First-principles data

| compound | symmetry | system | method | remark | result |
|---|---|---|---|---|---|
| NH2/NH-terminated amorphous Si3N4 (4.3 NH2/nm², 4.3 NH/nm²) | - | H2 adsorbed on a full inhibitor layer of hexafluoroacetylacetone (enol) (bound by Hhfac + NH2* → C5HO2F6* + NH3; 1.7 per nm²), lateral cell area 1.16 nm², under 10 Pa of gas | transition-state theory on ωB97M-V//r2SCAN+rVV10 | r2SCAN+rVV10 missed its lab check on layers' densities and losses; one patch of a glass that a learned potential made; the slab has a lower form | log₁₀ of the equilibrium fractional surface coverage of the undissociated molecule at 250 °C, reactions excluded -7.0 |
| F2/m-HfO2(-111), hydroxylated (terminal OH: 2.3 nm⁻², bridging OH: 2.3 nm⁻², H2O: 2.3 nm⁻²) | - | coverage 0.76 per nm², reacted: split into 2 × F (on Hf), 1 F-F bond opened | HSE06-D3//r2SCAN+rVV10 | not checked against measurements; other products may be lower | ΔE_ads, reactive, from the gas phase (exothermic < 0) -3.62 eV |
| InGaZnO4 (amorphous, quench rate = 270 K/ps) | - | O atom (bonded to 2 In and 1 Ga; 3.04 Å from the defect) at interstitial H (charge +1; as a hydroxyl; nearest metals Ga at 2.4 Å, Zn at 2.6 Å, Ga at 2.6 Å, In at 2.7 Å and In at 2.7 Å) | LAK on r2SCAN geometries | such values missed their lab check; a learned potential made the glass | ¹⁷O quadrupole coupling constant (C_Q) 4.73 MHz |
| Si(111) covered by 1 ML H (one per top Si atom) | - | etch step (*Si)2Si(OH)2 + H2O(g) + H2O(g) → (*Si)Si(OH)3 + *SiH + H2O(g) (H2O breaking the Si-Si back bond, with a second H2O as the proton's relay; once the site has reacted with 1 H2O), cell area 1.15 nm² | HSE06-D3(BJ)//r2SCAN+rVV10 | not checked against measurements; other bonds change too | energy change of reaction, separated reactants to products after desorption -0.59 eV; reaction energy with products still adsorbed, relative to the separated reactants -0.87 eV; desorption energy of the volatile product 0.28 eV |
| 4H-SiC | P6_3mc | O_{i}-O_{i} associate, 4H polytype, charge 0, Cs symmetry, local vibrational mode: the 4th highest of 4, mainly a stretch of Si-O, in a phonon gap | DFT (r2SCAN) | - | proportion of the vibrational mode's kinetic energy carried by the defect O with the smaller separation from its closest C 0.27; fractional contribution of a nearby carbon atom to the kinetic energy of the mode (greater of 2 such contributions) 0.15; normalised kinetic energy distribution (KED) weight of the C atom contributing less to the mode out of 2 nearby 0.14; fractional contribution to the mode kinetic energy from a Si neighbour 1.74 Å away from the O of the defect 0.13; fractional contribution to the mode kinetic energy from a C neighbour 1.39 Å away from the O of the defect 0.03; vibration angle from the c-axis for the defect O atom that is closer to its nearest C neighbor 38 deg |
| hydroxylated (101) surface of α-cristobalite SiO2 with 4.9 single silanol groups nm⁻² | - | etch step (*O)3Si(OH) + H2O(g) → (*O)2Si(OH)2 + *OH (H2O breaking the Si-O back bond), cell area 1.63 nm² | r2SCAN+rVV10 | - | interatomic Si-O distance in the activated complex (bond made by the reaction) 1.81 Å; interatomic O-H distance in the activated complex (bond made by the reaction) 1.14 Å; interatomic O-H distance in the activated complex (bond cleaved by the reaction) 1.28 Å; interatomic Si-O distance in the activated complex (bond cleaved by the reaction) 1.88 Å; lower bound on ν‡, the imaginary frequency at the saddle point 777 cm⁻¹ |
| reaction Ti(N(CH3)2)CpN* → TiCpN* + N(CH3)2* on N/Ti-terminated TiN(100) | - | - | harmonic transition-state theory on RPBE//rev-vdW-DF2 | - | log10(k_f/s⁻¹) at 200 °C -3.1; log10(k_f/s⁻¹) at 300 °C -0.2; log10(k_f/s⁻¹) at 400 °C 1.8; log10 of the reverse rate coefficient in s⁻¹ per surface site at 300 °C, for unit coverages of the reacting species 5.3 |
| P42/nmc tetragonal HfO2 containing 3.12% tin on the metal sites | - | unstressed, disorder represented by a single Hf31SnO64 quasirandom cell | DFT (LDA) | not checked against measurements | minimum pseudocubic lattice parameter 5.005 Å; middle pseudocubic lattice parameter 5.005 Å; maximum pseudocubic lattice parameter 5.106 Å |
| (La,Al):Hf0.5Zr0.5O2, tetragonal P42/nmc, 6.25% La plus 6.25% Al cation-site substitution with compensating vacancies on 3.12% of O sites | - | unstressed, disorder represented by a single Hf14Zr14La2Al2O62 quasirandom cell | r2SCAN+rVV10 | not checked against measurements; the tetragonal cell is distorted, and is tetragonal only on average | bulk modulus (Voigt–Reuss–Hill average) 205 GPa; isotropic aggregate shear modulus, (G_V + G_R)/2 68 GPa |
| bare Si0.5Ge0.5(100), with buckled dimers (p(2×2)) | - | C atom (in C2H6Al; bonded to 3 H and Al, and to Si of the surface) of reacted AlMe3 (split into C2H6Al (on Ge and Si) and CH3 (on Si)), coverage 0.82 per nm² | r2SCAN ΔSCF on r2SCAN+rVV10 geometries | its lab check passed, but had no case like this; one random arrangement of the alloy; other products may be lower | C 1s core-level binding energy (CLBE, from the surface's pre-adsorption vacuum level, aligned to one measured peak) 289.99 eV |
| gas-phase dissociative ionization e⁻ + ZnEt2(NH3) → ZnEt2 + NH3⁺ + 2 e⁻ | - | - | PBE0-D3(BJ)//ωB97X-D3(BJ) | not checked against measurements | thermodynamic threshold energy at 0 K 10.33 eV |
| CH3F/C54-TiSi2(001) adsorption system with a bare substrate | - | not dissociated, surface concentration 0.64E14 cm-2 | r2SCAN+rVV10 | the thin slab distorts; the surface is metastable, as it has a lower form | minimum F-Ti distance between adsorbate F and surface Ti 2.19 Å; largest Δd(C-F) on adsorption 0.042 Å; largest Δd(C-H) on adsorption -0.004 Å |
| pristine Ru(0001) | - | inhibitor layer of 1,3-diisopropylimidazol-2-ylidene (bound by IiPr → C9H15N2* + ½ H2), supercell area of 1.57 nm² | RPBE//r2SCAN+rVV10 | r2SCAN+rVV10 missed its lab check on layers' densities and losses; its electronic state is in doubt | reaction energy per additional molecule on increasing the coverage from 1.9 to 2.5 nm⁻² 3.03 eV |
| Cu solute at the bcc Mo Σ17(530)[001] STGB | - | dopant on Mo site, 3.46 dopant atoms/nm² | LAK + Landauer transport | the same calculation in r2SCAN missed its lab check on pure metals' clean boundaries; may not be converged | change in specific resistance relative to the clean grain boundary -0.087 fΩ m²; specific resistance (resistance × area) 0.850 fΩ m²; average electron reflection coefficient 49.6 %; Landauer conductance per unit area 0.5833 ×10¹⁵ S/m² |
| bare Cu(111) surface | - | surface Cu atom (bonded to 9 Cu, and to N of the adsorbate; 0.2 Å above the adsorbate-free surface's top heavy atom) beside intact adsorbed pyridine, coverage 1.14 × 10¹⁴ cm⁻² | r2SCAN ΔSCF on r2SCAN+rVV10 geometries | its lab check passed, but had no case like this | E_B(Cu 2p3/2) (E_F = 0, calibrated to one experimental line) 932.53 eV; copper 2p3/2 core-electron binding energy shift (ΔCEBE) from the same level in the substrate -0.28 eV; Cu 2p3/2 XPS shift due to initial-state effects, measured from the substrate's own peak -0.16 eV; final-state (screening) contribution to the Cu 2p3/2 binding energy shift from the substrate line -0.12 eV |
| antipolar orthorhombic (Pbca) ZrO2 with Ge on 6.25% of the cation sites, with the dopants filling adjacent cation planes in turn, normal to the polar phase's c axis | - | variable-cell relaxation to zero stress, Zr30Ge2O64 supercell | r2SCAN+rVV10 | - | Ge effective coordination number 5.8; average length of bonds to Ge 1.954 Å; Zr effective coordination number 6.8; average length of bonds to Zr 2.146 Å; O effective coordination number 3.4; average length of bonds to O 2.129 Å |
| (10-14) surface of FeCl2 | - | reaction Fe* + PMe3(g) → Fe(PMe3)* at a top Fe atom (originally bonded to 5 Cl), cell area 1.50 nm² | rev-vdW-DF2//r2SCAN+rVV10 | not checked against measurements; its electronic state is in doubt | reaction energy ΔE for taking up the ligand -1.22 eV |
| rutile TiO2 with 1 O replaced by N and 1 interstitial hydrogen in a supercell of 16 formula units | - | lowest-energy ordering found, stress-free Cm structure, ideal rutile setting with a ≤ b, clamped single-domain response at 0 K | DFT (PBEsol) | the same calculation in r2SCAN+rVV10 missed its lab check; the rutile cell can't hold a distortion that may lower it; the cell is polar, so this may be a frozen ferroelectric's response; undoped rutile TiO2 comes out much too soft | effective dielectric constant along the c axis over a ±1 MV/cm field range 350; P_ind along c (E = 1 MV/cm) 30.91 μC cm⁻²; charged energy density for a c-axis field of 1 MV/cm 13.23 J/cm³ |
| tetragonal TiSrO3 | I4/mcm | Cu_{Ti} defect, charge -2, spin 1/2, about C1 symmetry, nucleus: O with 1 Ti at 1.80 Å, 1 Cu at 2.07 Å and 4 Sr at 2.60 to 2.87 Å, 2.07 Å from the atom with the most spin | DD-PBE0 on HSE06 geometries | some of the distortion may be the host's own | ¹⁷O A_iso -22.1 MHz; ¹⁷O anisotropic hfi parameter (A∥ − a)/2 -5.46 MHz; ¹⁷O quadrupolar coupling constant C_Q -0.86 MHz; Voronoi spin population of the atom 0.027 electrons |
| HfO2 in the tetragonal P42/nmc phase with 12.5% lanthanum and 12.5% niobium substitution on the cation sublattice | - | unstressed, disorder represented by a single Hf24La4Nb4O64 quasirandom cell | DFT (LDA) | the same calculation in r2SCAN+rVV10 missed its lab check; the tetragonal cell is distorted, and is tetragonal only on average | ε_r^S (static, mean) 35.9; minimum principal static dielectric constant (clamped, constant strain) 26.8; median principal value of the static relative permittivity tensor, constant strain 39.2; maximum principal static dielectric constant, strain-clamped 41.6 |
| pristine W(110) | - | MoOCl4 adsorbed on a full inhibitor layer of ethanol (bound by EtOH → C2H5O* + ½ H2; 6.7 per nm²), less one molecule per cell,, supercell area of 1.48 nm² | transition-state theory on rev-vdW-DF2//r2SCAN+rVV10 | not checked against measurements; the inhibitors move aside, over an unknown barrier; the reference layer relaxed to a lower form; with estimated vibrations | activation energy for molecular desorption from the Arrhenius equation at 400 °C 3.50 eV; log10(k_des/s⁻¹) for molecular desorption at 250 °C -15.8; log10(k_des/s⁻¹) for molecular desorption at 400 °C -8.2; log10(k_des/s⁻¹) for molecular desorption at 550 °C -3.5 |
| SnNi3 | Pmmn | structure optimized with r2SCAN, axes chosen so that b > c > a | LAK + Boltzmann transport with a constant mean free path | not checked against measurements | transverse ordinary magnetoresistance Δρ/ρ_0 (three-axis mean, B × mean free path = 100 T·nm) 1.2 %; transverse ordinary magnetoresistance Δρ/ρ_0 (three-axis mean, B × mean free path = 1000 T·nm) 29 %; longitudinal orbital MR ratio [ρ(B) − ρ(0)]/ρ(0) at Bℓ = 100 T nm, three-axis mean 0.86 %; longitudinal orbital MR ratio [ρ(B) − ρ(0)]/ρ(0) at Bℓ = 1000 T nm, three-axis mean 18 % |
| gas-phase reaction RuO3 → RuO2 + O | - | - | CCSD(T)//PBE0-D3(BJ) | not checked against measurements | reaction enthalpy for bond cleavage at 298 K 438.6 kJ mol⁻¹ |
| bare Rh(111) surface | - | surface Rh atom (bonded to 9 Rh, and to Cl and Si of the adsorbate; 0.1 Å above the adsorbate-free surface's top heavy atom) beside reacted SiH2Cl2 (split into Cl2Si (on Rh) and 2 × H (on Rh)), coverage 1.01 × 10¹⁴ cm⁻² | r2SCAN+rVV10 | other products may be lower | shortest Rh-Rh bond distance 2.65 Å; largest bonded Rh–Rh distance 2.74 Å; Rh(surface)-Cl(adsorbate) bond distance 2.52 Å; Rh(surface)-Si(adsorbate) bond distance 2.74 Å |